{"formula": "Sr2AuO2I", "sg": "R-3m", "xc": "DFT (r2SCAN)", "highest zone-centre vibration of the computed cell [cm⁻¹]": 591.6}
{"formula": "BaSrLuBiO6", "sg": "F-43m", "xc": "BLYP+D3", "highest zone-centre vibration of the computed cell [cm⁻¹]": 673.8}
{"formula": "CuNi2Co", "sg": "P4/mmm", "xc": "PET-OMat-S (machine-learned potential)", "highest zone-centre vibration of the computed cell [cm⁻¹]": 288.1}
{"formula": "ordered GeSe0.5S0.5", "sg": "Cm", "xc": "r²SCAN+rVV10", "highest zone-centre vibration of the computed cell [cm⁻¹]": 313.4, "energy of mixing from GeSe and GeS in the R-3m structure [meV/atom]": 1.718}
{"formula": "PdIn2", "sg": "Fm-3m", "xc": "DFT (r2SCAN)", "highest zone-centre vibration of the computed cell [cm⁻¹]": 167.9, "Poisson's ratio (Hill average)": 0.370, "longitudinal speed of sound in a polycrystal [km/s]": 3.812, "transverse speed of sound in a polycrystal [km/s]": 1.730, "elastic Debye temperature [K]": 207.5}
{"formula": "spinel Zr3N4", "xc": "DFT (r2SCAN)", "highest zone-centre vibration of the computed cell [cm⁻¹]": 785.0}
{"formula": "As", "sg": "R-3m", "xc": "DFT (LDA)", "highest zone-centre vibration of the computed cell [cm⁻¹]": 316.6}
{"formula": "Li2Ca2BrCl5", "sg": "P1", "xc": "DFT (r2SCAN)", "highest zone-centre vibration of the computed cell [cm⁻¹]": 282.1, "energy of mixing from LiCaCl3 and LiCaBr3 in the R3c structure [meV/atom]": 3.058}
{"formula": "Sr2Ta2O7", "sg": "C2/m", "xc": "DFT (r2SCAN)", "highest zone-centre vibration of the computed cell [cm⁻¹]": 889.0}
{"formula": "Te2O2SeS", "sg": "Pm", "xc": "MACE-MPA-0+D3(BJ) (machine-learned potential)", "highest zone-centre vibration of the computed cell [cm⁻¹]": 558.2}
{"formula": "Mg2MoO5", "sg": "Cmcm", "xc": "HSEsol", "highest zone-centre vibration of the computed cell [cm⁻¹]": 899.2}
{"formula": "BaAcO2Br", "sg": "I4mm", "xc": "DFT (r2SCAN)", "highest zone-centre vibration of the computed cell [cm⁻¹]": 546.9}
{"formula": "Hf2TiS3", "sg": "P-62c", "xc": "DFT (r2SCAN)", "highest zone-centre vibration of the computed cell [cm⁻¹]": 375.8, "energy of mixing from TiS and HfS in the P-6m2 structure [meV/atom]": 12.70}
{"formula": "CsTaOBrCl3", "sg": "P1", "xc": "DFT (r2SCAN)", "highest zone-centre vibration of the computed cell [cm⁻¹]": 634.2, "energy of mixing from CsTaOCl4 and CsTaOBr4 in the C2 structure [meV/atom]": 4.607}
{"formula": "BaMgSO", "sg": "P21/m", "case": "with the lattice vectors of BaMnSO", "xc": "CHGNet 0.3.0 (machine-learned potential)", "highest zone-centre vibration of the computed cell [cm⁻¹]": 570.4}
{"formula": "Ti2AlN", "sg": "C2/m", "xc": "SevenNet-0 (machine-learned potential)", "highest zone-centre vibration of the computed cell [cm⁻¹]": 547.1}
{"formula": "Zn2SnTe3Se", "sg": "Cm", "xc": "DFT (r2SCAN)", "highest zone-centre vibration of the computed cell [cm⁻¹]": 210.7, "energy of mixing from Zn2SnSe4 and Zn2SnTe4 in the P-42m structure [meV/atom]": 11.89}
{"formula": "Ca2ClFAt2", "sg": "P-4m2", "xc": "PET-MAD-S 1.6+D3(BJ) (machine-learned potential)", "highest zone-centre vibration of the computed cell [cm⁻¹]": 290.4}
{"formula": "ordered Ga2Te2.5Se0.5", "sg": "P1", "xc": "hybrid DFT (HSE06)", "highest zone-centre vibration of the computed cell [cm⁻¹]": 264.6, "energy of mixing from Ga2Se3 and Ga2Te3 in the Cc structure [meV/atom]": 2.339}
{"formula": "La3YO6", "sg": "Cm", "xc": "DFT (r2SCAN)", "highest zone-centre vibration of the computed cell [cm⁻¹]": 546.5, "energy of mixing from La2O3 and Y2O3 in the P-3m1 structure [meV/atom]": 19.90}
{"formula": "Rb2Na2MgZn3P4", "sg": "Fmm2", "xc": "DFT (r2SCAN)", "highest zone-centre vibration of the computed cell [cm⁻¹]": 350.3}
{"formula": "RbKAgAs", "sg": "P21/m", "xc": "hybrid DFT (HSE06)", "highest zone-centre vibration of the computed cell [cm⁻¹]": 216.9}
{"formula": "TaNb3As2P2", "sg": "Cm", "xc": "DFT (r2SCAN)", "highest zone-centre vibration of the computed cell [cm⁻¹]": 384.1, "energy of mixing from Nb2AsP and Ta2AsP in the Cm structure [meV/atom]": -0.417}
{"formula": "Y6WO12", "sg": "R-3", "xc": "hybrid DFT (HSE06)", "highest zone-centre vibration of the computed cell [cm⁻¹]": 816.6}